| crystal | symmetry | system | functional | remark | result |
|---|---|---|---|---|---|
| Ba4 O5 Sr1 | I4/m | conduction-band electrons | HSE06 + SOC | - | absolute Seebeck coefficient S(T = 300 K) at doping level N = 1e+18 cm⁻³ -516 μV/K; absolute Seebeck coefficient S(T = 300 K) at doping level N = 1e+19 cm⁻³ -320 μV/K; absolute Seebeck coefficient S(T = 300 K) at doping level N = 1e+20 cm⁻³ -140 μV/K; absolute Seebeck coefficient S(T = 300 K) at doping level N = 1e+21 cm⁻³ -34 μV/K |
| F6 In1 Sc1 | R-3 | free holes | r²SCAN + SOC | The holes are so heavy that they may hop rather than move in bands, which the calculation assumes | absolute Seebeck coefficient S(T = 300 K) at doping level N = 1e+18 cm⁻³ 831 μV/K; absolute Seebeck coefficient S(T = 300 K) at doping level N = 1e+19 cm⁻³ 633 μV/K; absolute Seebeck coefficient S(T = 300 K) at doping level N = 1e+20 cm⁻³ 435 μV/K; absolute Seebeck coefficient S(T = 300 K) at doping level N = 1e+21 cm⁻³ 240 μV/K |
| Mg2TiRh5B2 | P4/mbm | holes | HSE06 + SOC | - | absolute Seebeck coefficient S(T = 300 K) at doping level N = 1e+18 cm⁻³ -2 μV/K; absolute Seebeck coefficient S(T = 300 K) at doping level N = 1e+19 cm⁻³ -2 μV/K; absolute Seebeck coefficient S(T = 300 K) at doping level N = 1e+20 cm⁻³ -3 μV/K; absolute Seebeck coefficient S(T = 300 K) at doping level N = 1e+21 cm⁻³ -2 μV/K |
| SrGeF6 | Fm-3m | holes | HSE06 + SOC | The holes are so heavy that they may hop rather than move in bands, which the calculation assumes | absolute Seebeck coefficient S(T = 300 K) at doping level N = 1e+18 cm⁻³ 854 μV/K; absolute Seebeck coefficient S(T = 300 K) at doping level N = 1e+19 cm⁻³ 655 μV/K; absolute Seebeck coefficient S(T = 300 K) at doping level N = 1e+20 cm⁻³ 457 μV/K; absolute Seebeck coefficient S(T = 300 K) at doping level N = 1e+21 cm⁻³ 258 μV/K |
| Ba3 O7 Sr4 | Immm | conduction-band electrons | r²SCAN + SOC | - | absolute Seebeck coefficient S(T = 300 K) at doping level N = 1e+18 cm⁻³ -520 μV/K; absolute Seebeck coefficient S(T = 300 K) at doping level N = 1e+19 cm⁻³ -323 μV/K; absolute Seebeck coefficient S(T = 300 K) at doping level N = 1e+20 cm⁻³ -136 μV/K; absolute Seebeck coefficient S(T = 300 K) at doping level N = 1e+21 cm⁻³ -37 μV/K |
| Ba2CaWO6 | Fm-3m | holes | HSE06 + SOC | - | absolute Seebeck coefficient S(T = 300 K) at doping level N = 1e+18 cm⁻³ 758 μV/K; absolute Seebeck coefficient S(T = 300 K) at doping level N = 1e+19 cm⁻³ 559 μV/K; absolute Seebeck coefficient S(T = 300 K) at doping level N = 1e+20 cm⁻³ 362 μV/K; absolute Seebeck coefficient S(T = 300 K) at doping level N = 1e+21 cm⁻³ 174 μV/K |
| Cs2LiScI6 | P-3m1 | electrons | r²SCAN + SOC | - | absolute Seebeck coefficient S(T = 300 K) at doping level N = 1e+18 cm⁻³ -614 μV/K; absolute Seebeck coefficient S(T = 300 K) at doping level N = 1e+19 cm⁻³ -417 μV/K; absolute Seebeck coefficient S(T = 300 K) at doping level N = 1e+20 cm⁻³ -234 μV/K; absolute Seebeck coefficient S(T = 300 K) at doping level N = 1e+21 cm⁻³ -100 μV/K |
| Cu1 S1 Sc1 Sr1 Te2 | Cmcm | free holes | r²SCAN + SOC | The undoped crystal's own electrons and holes change the coefficient by 10 μV/K or more up to 10¹⁸ per cm³ at 600 K and up to 10¹⁹ at 900 K, and the second set's often at heavier doping and lower temperature too. Those values hang on the gap, and on giving electrons and holes the same relaxation time. r2SCAN usually makes a gap too narrow. HSE06 gives these bands a gap of 0.90 eV | absolute Seebeck coefficient S(T = 300 K) at doping level N = 1e+18 cm⁻³ 402 μV/K; absolute Seebeck coefficient S(T = 300 K) at doping level N = 1e+19 cm⁻³ 214 μV/K; absolute Seebeck coefficient S(T = 300 K) at doping level N = 1e+20 cm⁻³ 86 μV/K; absolute Seebeck coefficient S(T = 300 K) at doping level N = 1e+21 cm⁻³ 28 μV/K |
| As3 Ge2 Hg2 P1 | C2 | conduction-band electrons | r²SCAN + SOC | The undoped crystal's own electrons and holes change the coefficient by 10 μV/K or more up to 10¹⁸ per cm³ at 300 K, up to 10¹⁹ at 600 K and up to 10¹⁹ at 900 K, and the second set's often at heavier doping and lower temperature too. Those values hang on the gap, and on giving electrons and holes the same relaxation time. r2SCAN usually makes a gap too narrow. HSE06 gives these bands a gap of 0.04 eV | absolute Seebeck coefficient S(T = 300 K) at doping level N = 1e+18 cm⁻³ -93 μV/K; absolute Seebeck coefficient S(T = 300 K) at doping level N = 1e+19 cm⁻³ -44 μV/K; absolute Seebeck coefficient S(T = 300 K) at doping level N = 1e+20 cm⁻³ -55 μV/K |
| As2 Ba2 Ca2 O1 | I4/mmm | conduction-band electrons | r²SCAN + SOC | The undoped crystal's own electrons and holes change the coefficient by 10 μV/K or more up to 10¹⁸ per cm³ at 900 K, and the second set's often at heavier doping and lower temperature too. Those values hang on the gap, and on giving electrons and holes the same relaxation time. r2SCAN usually makes a gap too narrow. HSE06 gives these bands a gap of 0.97 eV | absolute Seebeck coefficient S(T = 300 K) at doping level N = 1e+18 cm⁻³ -350 μV/K; absolute Seebeck coefficient S(T = 300 K) at doping level N = 1e+19 cm⁻³ -167 μV/K; absolute Seebeck coefficient S(T = 300 K) at doping level N = 1e+20 cm⁻³ -52 μV/K |
| Ba3 S4 Sr1 | Cmmm | free holes | HSE06 + SOC | - | absolute Seebeck coefficient S(T = 300 K) at doping level N = 1e+18 cm⁻³ 577 μV/K; absolute Seebeck coefficient S(T = 300 K) at doping level N = 1e+19 cm⁻³ 382 μV/K; absolute Seebeck coefficient S(T = 300 K) at doping level N = 1e+20 cm⁻³ 206 μV/K; absolute Seebeck coefficient S(T = 300 K) at doping level N = 1e+21 cm⁻³ 98 μV/K |
| Cu2 Hf1 Te3 | C2/m | free holes | r²SCAN + SOC | The undoped crystal's own electrons and holes change the coefficient by 10 μV/K or more up to 10¹⁹ per cm³ at 300 K, up to 10¹⁹ at 600 K and up to 10²⁰ at 900 K, and the second set's often at heavier doping and lower temperature too. Those values, of which some even have their sign reversed, hang on the gap, and on giving electrons and holes the same relaxation time. r2SCAN usually makes a gap too narrow. HSE06 gives these bands a gap of 0.41 eV | absolute Seebeck coefficient S(T = 300 K) at doping level N = 1e+18 cm⁻³ 120 μV/K; absolute Seebeck coefficient S(T = 300 K) at doping level N = 1e+19 cm⁻³ 178 μV/K; absolute Seebeck coefficient S(T = 300 K) at doping level N = 1e+20 cm⁻³ 60 μV/K; absolute Seebeck coefficient S(T = 300 K) at doping level N = 1e+21 cm⁻³ 29 μV/K |
| Ca6 F1 N1 Si2 | Fm-3m | free holes | HSE06 + SOC | - | absolute Seebeck coefficient S(T = 300 K) at doping level N = 1e+18 cm⁻³ 427 μV/K; absolute Seebeck coefficient S(T = 300 K) at doping level N = 1e+19 cm⁻³ 237 μV/K; absolute Seebeck coefficient S(T = 300 K) at doping level N = 1e+20 cm⁻³ 87 μV/K; absolute Seebeck coefficient S(T = 300 K) at doping level N = 1e+21 cm⁻³ 24 μV/K |
| Al1 Na1 O8 Si3 | P-1 | conduction-band electrons | HSE06 + SOC | - | absolute Seebeck coefficient S(T = 300 K) at doping level N = 1e+18 cm⁻³ -401 μV/K; absolute Seebeck coefficient S(T = 300 K) at doping level N = 1e+19 cm⁻³ -211 μV/K; absolute Seebeck coefficient S(T = 300 K) at doping level N = 1e+20 cm⁻³ -68 μV/K |
| Na4P2S6 | C2/m | electrons | r²SCAN + SOC | - | absolute Seebeck coefficient S(T = 300 K) at doping level N = 1e+18 cm⁻³ -462 μV/K; absolute Seebeck coefficient S(T = 300 K) at doping level N = 1e+19 cm⁻³ -269 μV/K; absolute Seebeck coefficient S(T = 300 K) at doping level N = 1e+20 cm⁻³ -115 μV/K; absolute Seebeck coefficient S(T = 300 K) at doping level N = 1e+21 cm⁻³ -40 μV/K |
| Mg4 Se1 Te3 | R3m | conduction-band electrons | r²SCAN + SOC | - | absolute Seebeck coefficient S(T = 300 K) at doping level N = 1e+18 cm⁻³ -309 μV/K; absolute Seebeck coefficient S(T = 300 K) at doping level N = 1e+19 cm⁻³ -133 μV/K; absolute Seebeck coefficient S(T = 300 K) at doping level N = 1e+20 cm⁻³ -36 μV/K |